Calculated properties

Within scalar-relativistic r²SCAN, the isolated neutral V–Se diatomic system (lowest electronic state found, relative to the separate atoms) (remark: not checked against measurements) is found to have a two-body interaction energy at 0.25 Å separation of 8355.6 eV, a two-body interaction energy at 0.3 Å separation of 5446.4 eV, a two-body interaction energy at 0.35 Å separation of 3764.5 eV, a two-body interaction energy at 0.4 Å separation of 2611.5 eV, a two-body interaction energy at 0.45 Å separation of 1817.0 eV and a two-body interaction energy at 0.5 Å separation of 1301.5 eV.
the isolated neutral Sr–Cs diatomic system (lowest electronic state found, relative to the separate atoms) was studied in scalar-relativistic PBE0 (remark: not checked against measurements), where its two-body interaction energy at 3.75 Å separation equals 0.236 eV, its two-body interaction energy at 4 Å separation equals 0.028 eV and its two-body interaction energy at 4.4 Å separation equals -0.139 eV.
Within scalar-relativistic r²SCAN, the isolated neutral Sr–Ba diatomic system (lowest electronic state found, relative to the separate atoms) (remark: not checked against measurements) is found to have a two-body interaction energy at 3.75 Å separation of -0.134 eV.
the isolated neutral Tl–Bi diatomic system (lowest electronic state found, relative to the separate atoms) was studied in scalar-relativistic LDA (remark: not checked against measurements; lacks spin-orbit coupling, which matters here), where its two-body interaction energy at 1.2 Å separation equals 177.8 eV, its two-body interaction energy at 1.3 Å separation equals 114.4 eV, its two-body interaction energy at 1.4 Å separation equals 73.80 eV, its two-body interaction energy at 1.5 Å separation equals 47.54 eV, its two-body interaction energy at 1.6 Å separation equals 30.40 eV and its two-body interaction energy at 1.8 Å separation equals 11.73 eV.